DFT results

According to HSE06, the (010) surface of CuGeO3 (P21/c) (10.1 Å film) (remark: doubtful: two programs disagree under PBEsol) has a γ_surf of 1.17 J/m^2.
At the r²SCANh level, Hf3SiO8 (P-43m) shows a theoretical largest eigenvalue gap in the neighborhood of the Fermi level of 5.684 eV and a theoretical gap between the highest occupied and lowest unoccupied levels of 5.684 eV.
According to PBEsol, the point defect Cd_Zn (4-fold site) in Ca2Zn3GaGe4 (C222) (substituted fraction x = 1/9) (remark: doubtful: it relaxed to a cell whose proportions differ from the given one's by over 8%) has a near-Fermi-level density of states (DOS, window half-width ≈ 0.4 eV) of 0.244 states/eV per atom.
According to r2SCAN, Bi substituting for W (site 1 of 3) in W2SeTe3 (P-6m2) (1 in 12) (remark: doubtful: the moment doesn't fit the electron count, so bands are partly filled on this k-mesh) has a total spin magnetic moment of the cell of 0.730 μ_B and a maximum atom-resolved spin moment of 0.248 μ_B.
According to r²SCAN+D3(BJ)-ATM, Cd substituting for Bi (site 2 of 2) in Sr2Bi2O5 (Pnma) (1 in 8) has an energy of substitution of 2.50 eV.
At the LDA level, TiPdGe (P-62m) shows a near-Fermi-level density of states (DOS, window half-width ≈ 0.4 eV) of 0.663 states/eV per atom.
At the mBEEF level, the point defect Ir_i (q = 0) in Mg3Y3IrPt2 (P31m) (27 atoms per supercell) shows a near-Fermi-level density of states (DOS, window half-width ≈ 0.4 eV) of 0.575 states/eV per atom.
At the PBEsol level, the point defect Se_Ag in orthorhombic AgCNS (Pnnm) (substituted fraction x = 1/8) shows a total spin magnetic moment of the cell of 0.998 μ_B.
According to HSE06, Ti substituting for Sc in ScIrAu2 (P4/mmm) (1 in 8) has an energy of substitution of 1.37 eV.
At the PBEsol level, the point defect V_Pt (q = 0) (site 1 of 7) in Ru5Pt7 (Cm) (supercell of 36 atoms, under platinum-rich conditions) shows a formation energy of 1.71 eV.
According to r2SCAN, Sr3LaRuZnO8 (Amm2) has a maximum atom-resolved spin moment of 2.011 μ_B.
At the r2SCAN level, a neutral Cu-on-Rh antisite (site 1 of 3) in Rh3Ni3Cu2Al8 (P4/mmm) (32-atom cell) shows an average outward displacement of the defect's nearest neighbors of -0.011 Å and a max. displacement of host atoms of 0.016 Å.
At the SOGGA11 level, TaMoS3Se (Cm) shows a theoretical bandgap of 0.00 eV.
At the HSE06 level, LuYO4 (Cm) shows a volume per atom of 12.5 A^3/atom.
According to PBEsol, Y5Cu4Al(110) surface (P4/mmm) (4.9 Å thin film) has a γ_surf of 1.19 J/m^2.
According to r2SCAN, CsNiBr3 (P63/mmc) has a maximum atom-resolved spin moment of 1.549 μ_B.
At the HSE06+D3(BJ) level, the point defect Se_S (site 1 of 3) in Ga4TeS3 (Cm) (substituted fraction x = 1/12) shows a theoretical largest eigenvalue gap in the neighborhood of the Fermi level of 1.875 eV and a theoretical gap between the highest occupied and lowest unoccupied levels of 1.875 eV.
At the PBEsol level, Ba2AuCu (R3m) shows a softest optical mode frequency at q = 0 (negative if unstable) of 48.96 cm^-1.
At the HSE06 level, SrIrBN(100) surface (P4/nmm) (5.6 Å thin film) shows a near-Fermi-level density of states (DOS, window half-width ≈ 0.2 eV) of 0.252 states/eV per atom.
According to MACE-MPA-0 (machine-learned potential), CaCo4As2(001) surface (P42/mnm) (9.0 Å thin film) has a γ_surf of 1.56 J/m^2.
At the PBEsol level, the point defect Cl_S in FeSeS (P21/c) (substituted fraction x = 1/8) shows a theoretical largest eigenvalue gap in the neighborhood of the Fermi level of 0.340 eV and a theoretical gap between the highest occupied and lowest unoccupied levels of 0.000 eV.
At the DD-r²SCANH+SOC level, Cs2CoS2F (P-3m1) shows a theoretical bandgap of 2.38 eV.
According to HISS, the point defect N_O (site 4 of 4) in NaFeSO4F (P-1) (substituted fraction x = 1/16) (remark: doubtful: the result may owe much to the strain of another method's geometry) has a theoretical largest eigenvalue gap in the neighborhood of the Fermi level of 2.229 eV and a theoretical gap between the highest occupied and lowest unoccupied levels of 2.229 eV.
According to LDA, an ultrathin sheet of TaMoS2Se2 (P2/m) (layer count 2) has a work function of 5.74 eV.
At the CAM-B3LYP level, the point defect In_Bi in Bi2O2Se (I4/mmm) (10% In doping) shows a theoretical largest eigenvalue gap in the neighborhood of the Fermi level of 3.879 eV and a theoretical gap between the highest occupied and lowest unoccupied levels of 3.879 eV.
According to N12, ScHf3Zn8 (P3m1) has a near-Fermi-level density of states (DOS, window half-width ≈ 0.4 eV) of 0.912 states/eV per atom.
According to HSE06, a film with its surfaces parallel to the (100) planes of CaZn2GaAl (t_film ≈ 10 Å, surface ∥ parent {100}_tet, Cd replacing the outermost Al) has a near-Fermi-level density of states (DOS, window half-width ≈ 0.2 eV) of 0.413 states/eV per atom.
At the MS2 level, NaCl(001) surface (8.4 Å thin film) shows an ionization potential (IP) of 6.81 eV. Measurements on NaCl (Fm-3m) find an ionisation energy of 8.54 eV (photoelectric threshold).
According to MS2, a neutral In vacancy (next to 4 As) in In2Ga2PAs3 (P3m1) (32-atom cell, from the pure elements) (remark: doubtful: it includes the strain energy of another functional's geometry) has a formation energy of 2.90 eV.
According to PBEsol, the point defect Hf_Y in Mg3Y3Rh2Zn (P31m) (substituted fraction x = 1/9) has an energy of substitution of 0.55 eV.
According to LDA, Hf8FeCoZn2 (I4/mmm) (remark: doubtful: it includes the strain energy of another functional's geometry) has an E_f of -0.20 eV/atom.
According to PBEsol, FeCu2Co2Pt4 (Cm) has a volume per atom of 13.0 A^3/atom.